Calculated properties

Q: What does detailed balance with unit sticking on r2SCAN+rVV10//rev-vdW-DF2 give for Ir(acac)3 adsorbed on Si-terminated IrSi(011) (axes b < a < c) (acac: acetylacetonate) (remark: the same calculation in rev-vdW-DF2 missed its lab check on binding energies)?
A: The log10 of the desorption rate constant in s⁻¹ (200 °C) is -5.3, the log10 of the desorption rate constant in s⁻¹ (300 °C) is -0.7 and the log10 of the desorption rate constant in s⁻¹ (400 °C) is 2.6.

Q: What does detailed balance with unit sticking on optB88-vdW//rev-vdW-DF2 give for CH3 adsorbed on Mo(110) (remark: the same calculation in rev-vdW-DF2 missed its lab check on binding energies)?
A: The log10 of the desorption rate constant in s⁻¹ (200 °C) is -10.0, the log10 of the desorption rate constant in s⁻¹ (300 °C) is -5.3 and the log10 of the desorption rate constant in s⁻¹ (400 °C) is -2.1.

Q: What does detailed balance with unit sticking on rev-vdW-DF2 give for BH2OC(CH3)(CHC(CH3)(O)) on the (10-15) surface of ruthenium (remark: this method missed its lab check on binding energies)?
A: The log10 of the desorption rate constant in s⁻¹ (200 °C) is -14.9, the log10 of the desorption rate constant in s⁻¹ (300 °C) is -8.9 and the log10 of the desorption rate constant in s⁻¹ (400 °C) is -4.8.

Q: What does detailed balance with unit sticking on r2SCAN+rVV10//rev-vdW-DF2 give for CH3C(CH3)NH on N/Ti-terminated TiN(100) (remark: the same calculation in rev-vdW-DF2 missed its lab check on binding energies)?
A: The log10 of the desorption rate constant in s⁻¹ (200 °C) is 5.4, the log10 of the desorption rate constant in s⁻¹ (300 °C) is 7.3 and the log10 of the desorption rate constant in s⁻¹ (400 °C) is 8.7.

Q: What does detailed balance with unit sticking on r2SCAN+rVV10//rev-vdW-DF2 give for C2H2 on Al/Rh-terminated RhAl(110) (remark: the same calculation in rev-vdW-DF2 missed its lab check on binding energies)?
A: The log10 of the desorption rate constant in s⁻¹ (200 °C) is -10.8, the log10 of the desorption rate constant in s⁻¹ (300 °C) is -6.0 and the log10 of the desorption rate constant in s⁻¹ (400 °C) is -2.6.

Task: estimate the detailed balance with unit sticking on r2SCAN+rVV10//rev-vdW-DF2 result for HMe-amd adsorbed on Ni(111) (HMe-amd: N,N'-dimethylacetamidine) (remark: the same calculation in rev-vdW-DF2 missed its lab check on binding energies).
Answer: log10 of the desorption rate constant in s⁻¹ (200 °C) 0.5, log10 of the desorption rate constant in s⁻¹ (300 °C) 3.8 and log10 of the desorption rate constant in s⁻¹ (400 °C) 6.2

Q: What does detailed balance with unit sticking on RPBE//rev-vdW-DF2 give for SiI4 adsorbed on Si-terminated TiSi(210) (axes b < c < a) (remark: the same calculation in rev-vdW-DF2 missed its lab check on binding energies; an adsorbate has partly split; some starts fell apart, so it may be short-lived)?
A: The log10 of the desorption rate constant in s⁻¹ (200 °C) is 8.4, the log10 of the desorption rate constant in s⁻¹ (300 °C) is 9.7 and the log10 of the desorption rate constant in s⁻¹ (400 °C) is 10.6.

Q: What does detailed balance with unit sticking on optB88-vdW//rev-vdW-DF2 give for the SiClF3–TiSi2(131) adsorption system (Strukturbericht C54 substrate, Si/Ti termination, Miller indices in the a < b < c setting) (remark: the same calculation in rev-vdW-DF2 missed its lab check on binding energies)?
A: The log10 of the desorption rate constant in s⁻¹ (200 °C) is 9.3, the log10 of the desorption rate constant in s⁻¹ (300 °C) is 10.4 and the log10 of the desorption rate constant in s⁻¹ (400 °C) is 11.1.

Q: What does detailed balance with unit sticking on rev-vdW-DF2 give for Zn(C2H5)(acac) on Rh(111) (acac: acetylacetonate) (remark: this method missed its lab check on binding energies)?
A: The log10 of the desorption rate constant in s⁻¹ (200 °C) is -5.2, the log10 of the desorption rate constant in s⁻¹ (300 °C) is -0.8 and the log10 of the desorption rate constant in s⁻¹ (400 °C) is 2.2.

Q: What does detailed balance with unit sticking on RPBE//rev-vdW-DF2 give for HCN/ScSi(010) (Sc/Si-terminated, axis convention c < a < b) (remark: the same calculation in rev-vdW-DF2 missed its lab check on binding energies)?
A: The log10 of the desorption rate constant in s⁻¹ (200 °C) is 3.1, the log10 of the desorption rate constant in s⁻¹ (300 °C) is 5.4 and the log10 of the desorption rate constant in s⁻¹ (400 °C) is 7.0.

Q: What does detailed balance with unit sticking on rev-vdW-DF2 give for Si-terminated hexagonal MoSi2(10-11) with adsorbed MoF5 (remark: this method missed its lab check on binding energies; the surface itself rearranges)?
A: The log10 of the desorption rate constant in s⁻¹ (200 °C) is -5.1, the log10 of the desorption rate constant in s⁻¹ (300 °C) is -0.9 and the log10 of the desorption rate constant in s⁻¹ (400 °C) is 2.0.

Task: estimate the detailed balance with unit sticking on r2SCAN+rVV10//rev-vdW-DF2 result for CH3NCCH2 adsorbed on Si-terminated MnP-type RhSi(011) (axes b < a < c) (remark: the same calculation in rev-vdW-DF2 missed its lab check on binding energies).
Answer: log10 of the desorption rate constant in s⁻¹ (200 °C) -7.4, log10 of the desorption rate constant in s⁻¹ (300 °C) -2.8 and log10 of the desorption rate constant in s⁻¹ (400 °C) 0.4